DFT-PBEsol predicts that a Mg atom occupying an As lattice site (MgAs) (next to 3 Pd and 6 Y) in YPdAs (P31m) (on 1 of 9 sublattice sites) has a calculated HOMO-LUMO energy gap ΔEHL of 0.000 eV. DFT-r2SCAN predicts that an Y atom occupying a Np lattice site (YNp) in NpIn3 (Pm-3m) (on 1 of 8 sublattice sites) (remark: doubtful: the moment doesn't fit the electron count, so bands are partly filled on this k-mesh) has a net spin magnetic moment per cell of 5.253 μ_B and a highest spin moment of any atom of 4.049 μ_B. r²SCAN+rVV10 predicts that a neutral vacancy on the Al sublattice (VAl) (site 2 of 2) in MnCo5Al4 (P4/mmm) (pure-element reservoirs, 40-atom supercell) (remark: doubtful: it includes the strain energy of another functional's geometry) has a ΔEf of 4.21 eV. DFT-HSE06 predicts that a Cr atom occupying a Mn lattice site (CrMn) in Ag4Mn3Te8 (R-3m) (on 1 of 6 sublattice sites) has a net spin magnetic moment per cell of 21.42 μ_B and a highest spin moment of any atom of 4.364 μ_B. PET-MAD-S 1.6 (machine-learned potential) gives V4ZnC2S (P-6m2) a formation energy of -0.65 eV/atom. SevenNet-l3i5 (machine-learned potential) predicts that a Mn atom occupying a Mg lattice site (MnMg) in BaSr2Mg (C2/m) (on 1 of 8 sublattice sites) has a substitution energy E_sub of 1.57 eV. DFT-PBEsol predicts that the (100) facet of LaCu2GaSn (P4/nmm) (slab thickness = 6.6 Å) (remark: doubtful: the cells may differ in a second way, such as a distortion that only some of them made, so their differences needn't come from the stated change) has a work function Φ of 3.91 eV. PET-OMat-S (machine-learned potential) predicts that the (110) facet of NbCuAl (I4mm) (slab thickness = 16.2 Å) has a γ_surf of 1.84 J m-2. DFT (LDA) predicts that an Ag atom occupying a Cu lattice site (AgCu) in copper germanide (Cu3Ge) (P6_3/mmc) (on 1 of 18 sublattice sites) (remark: doubtful: it includes the strain energy of another functional's geometry) has a substitution energy E_sub of 0.54 eV. DFT-PBEsol predicts that the (100) facet of ordered Sc2S0.5Te2.5 (C2/m) (slab thickness = 8.4 Å) has a γ_surf of 0.28 J m-2. DFT-r2SCAN gives the (100) facet of ordered CdSe0.6Te0.4 (I-4m2) (slab thickness = 4.4 Å) an ionization potential of 5.70 eV. optB88-vdW predicts that the (10-10) facet of Hf3IrAl3Si2 (P-62m) (slab thickness = 11.3 Å) has a DOS within ~0.2 eV of EF of 0.550 states/eV per atom.